RPBE//r2SCAN+rVV10 predicts that the reaction Hf(MeCp)2Me(OMe) → Hf(MeCp)2Me* + OMe* (Hf(MeCp)2Me(OMe) = methoxo(methyl)bis(methylcyclopentadienyl)hafnium) on Ru(0001) + (2×2)-O_hcp at θ = 1/4 (in-plane cell area 1.01 nm²) (remark: r2SCAN+rVV10 missed its lab check on barriers; a lower path may exist; crowded by its periodic images) has an activation barrier (from the adsorbed state) of 0.52 eV and a transition-state energy (relative to the separated reactants) of 2.37 eV. transition-state theory on optB88-vdW//r2SCAN+rVV10 gives tricarbonyl(trimethylenemethane)ruthenium adsorbed on a full inhibitor layer of octylphosphonic acid (bound by OctPO3H2 + OH* → PC8H18O3* + H2O; 4.1 per nm²) on amorphous SiO₂ surface with an OH density of 4.1 nm⁻² (in-plane cell area 1.45 nm²) (remark: not checked against measurements; one patch of a glass that a learned potential made; the slab has a lower form; with estimated vibrations) a Arrhenius activation energy of molecular desorption (250 °C) of 0.67 eV, a log10 of the rate constant of molecular desorption in s⁻¹ (150 °C) of 9.6, a log10 of the rate constant of molecular desorption in s⁻¹ (250 °C) of 11.1 and a log10 of the rate constant of molecular desorption in s⁻¹ (350 °C) of 12.2. rev-vdW-DF2//r2SCAN+rVV10 gives the reaction Hf(NMe2)4 → C8H23HfN4* + H* (by C-H scission; Hf(NMe2)4 = tetrakis(dimethylamido)hafnium) at a full inhibitor layer of (dimethylamino)dimethyl(octyl)silane (bound by SiMe2(nOct)(NMe2) → SiC11H26N* + CH3*; 1.3 per nm²) on bare W(110) (1.48 nm² cell) (remark: not checked against measurements) a transition-state energy (relative to the separated reactants) of 0.40 eV and a shift of the transition-state energy by the inhibitor (inhibited less uninhibited surface, each at its best site) of 3.44 eV. r2SCAN+rVV10 gives the reaction Ru(EtCp)* + H2 → RuH(EtCp)* + H* (with that H on an atom that held the fragment) on β-Si3N4(0001) with 6.0 OH and 6.0 NH per nm², carrying the product of O-H* + Ru(EtCp)(dmpd) → O-Ru(EtCp)* + Hdmpd (in-plane cell area 1.50 nm²) (remark: not checked against measurements; the reference surface relaxed to a lower form; the slab has a lower form) a transition-state energy (relative to the separated reactants) of 0.69 eV and a reaction energy (from the separated reactants to the adsorbed products) of 0.02 eV. optB88-vdW//r2SCAN+rVV10 gives the reaction Ru(tmm)(CO)3 → Ru(tmm)(CO)2* + CO* (Ru(tmm)(CO)3 = tricarbonyl(trimethylenemethane)ruthenium) at a full inhibitor layer of aniline (bound by aniline → C6H6N* + ½ H2; 3.7 per nm²), less one molecule per cell, on Cu(110) (clean surface) (in-plane cell area 1.08 nm²) (remark: not checked against measurements; the inhibitors move aside, over an unknown barrier; the top may be a constrained point on the way into the layer) a transition-state energy (relative to the separated reactants) of 0.17 eV, an activation barrier (from the adsorbed state) of 1.02 eV and a shift of the transition-state energy by the inhibitor (inhibited less uninhibited surface, each at its best site) of 1.39 eV. transition-state theory on HSE06-D3(BJ)//r2SCAN+rVV10 gives the reaction O-H* + SiMe2(nOct)(NMe2) → O-SiMe2(nOct)* + HNMe2 (SiMe2(nOct)(NMe2) = (dimethylamino)dimethyl(octyl)silane) on amorphous HfO₂ surface with an OH density of 6.7 nm⁻² (10 Pa gas pressure, 2.39 nm² cell) (remark: not checked against measurements; one patch of a glass that a learned potential made) a Arrhenius activation energy of desorption of the gaseous product (250 °C) of 0.60 eV and a log10 of the rate constant of desorption of the gaseous product in s⁻¹ (250 °C) of 10.5. transition-state theory on HSE06-D3(BJ)//r2SCAN+rVV10 gives the reaction [C4H9O3P]H* + MoO2Cl2 → [C4H9O3P]MoO2Cl* + HCl at a full inhibitor layer of butylphosphonic acid (bound by BuPO3H2 + OH* → PC4H10O3* + H2O; 1.4 per nm²) on amorphous WO3 with 4.1 OH per nm² (a model of tungsten's native oxide) (1.46 nm² cell, gas at 10 Pa) (remark: not checked against measurements; one patch of a glass that a learned potential made; with estimated vibrations) a log10 of the rate constant of the reaction from the adsorbed state in s⁻¹ (400 °C) of 9.4. r2SCAN+rVV10 predicts that H2 adsorbed on a full inhibitor layer of HCOOH (bound by HCOOH → CHO2* + ½ H2; 5.6 per nm²) on bare TiN(100) surface (in-plane cell area 1.78 nm²) has a change in the cell's dipole moment on adsorption (positive if its positive end points outward) of -0.02 e Å, a change in work function on adsorption of 0.02 eV, a zero-point correction to the adsorption energy of 0.06 eV and a harmonic entropy of adsorption (250 °C, 1 bar) of -71 J/(mol K). rev-vdW-DF2//r2SCAN+rVV10 predicts that the reaction [C6H6N]* + MoF6 → F* + [C6H6N]MoF5* at a full inhibitor layer of aniline (bound by aniline → C6H6N* + ½ H2; 2.6 per nm²) on bare Mo(110) (1.54 nm² cell) (remark: not checked against measurements) has a transition-state energy (relative to the separated reactants) of -0.85 eV and a reaction energy (from the separated reactants to the adsorbed products) of -1.21 eV. r2SCAN+rVV10 gives HfCl4 adsorbed on a full inhibitor layer of bis(dimethylamino)dimethylsilane (bound by SiMe2(NMe2)2 + H* → SiC4H12N* + C2H7N; 2.0 per nm²) on OH-terminated a-MoO₃ (4.1 OH/nm²) as a model for molybdenum native oxide (in-plane cell area 1.46 nm²) (remark: one patch of a glass that a learned potential made) a shortest distance from the molecule's Cl to the surface's H of 2.10 Å, a shortest distance from the molecule's Hf to the surface's O of 2.22 Å, a height of the precursor's Hf above the undisturbed layer's top heavy atom of -1.6 Å and a net Bader charge of the adsorbed molecule of -0.06 e.